Computed values

compound; space group; system; method; computed bandgap [eV]; experiment
AsSe; P21/c; -; HSE06+D3(BJ); 1.82; "AsSe (amorphous): optical gap 1.55 eV (298 K, glass; edge at 15% transmission, 0.178 cm thick (absorption about 8 cm-1), optical transmission)"
Cs2CaSnO4; P2/m; -; HSE06 hybrid DFT; 3.54; -
Rb2CrCl2Br2; I4/mmm; no spin; r2SCAN meta-GGA; 0.00; -
Mg2Ge2P3As; Pm; under uniaxial strain of -2% in the [001] direction; r2SCAN meta-GGA; 0.00; -
Y5NiSe4; I4/m; -; SOGGA; 0.00; -
CsCuSe; P63/mmc; -; r2SCANh; 1.34; -
AlMo; C2/m; -; HSEsol; 0.00; -
AsS; C2/c; at 3 GPa; HSE06+D3(BJ); 1.93; AsS (realgar, P21/c) at ambient pressure: band gap 2.5 eV
TiCu2Zn; P4/mmm; -; PBEsol+DMFT; 0.00; -
PdRu5Ge3; Amm2; -; DFT-LDA; 0.00; -
La6Sn3O2; I4/mmm; -; HSE06 hybrid DFT; 0.00; -
C13H6Cl2N3O2; P21/c; (001)-plane biaxial strain: -1.5%; N12-SX; 1.16; -
Au4Cu3In; I4/mmm; -; HSE06 hybrid DFT; 0.00; -
BaLiBi; P63/mmc; [0001]–[1-100] shear strain: +1.8%; r2SCAN meta-GGA; 0.98; -
ScAg3As2O8; C2/m; +2.4% biaxial strain in the (100) plane; WC; 1.00; -
VW3O8; Immm; under uniaxial strain of -2.4% in the [001] direction; HSE06 hybrid DFT; 0.00; -
Pb2Zn3S5; R3m; pressure: 6 GPa; M06-HF; 5.38; -
YAuGa; C2/m; -; HSE12s+SOC; 0.00; -
Zr6Ge2N; P-31m; +2% biaxial strain in the (11-20) plane, other dimensions held; HSE06 hybrid DFT; 0.00; -
MgB2SiN4; I-42m; -; DSH; 5.05; -
Y3NbO7; Pnma; -; HSE06 hybrid DFT; 4.53; -
CdZrSi2O7; C2; -; GW (G0W0 from HSE06); 6.39; -
Nb7Ni; R-3m; ε = +1% along [11-20], all other strain components zero; HSE06 hybrid DFT; 0.00; -
Cd2Hg4S3Se3; Cm; (100)-plane biaxial strain: -2.4%; HSE12; 0.81; -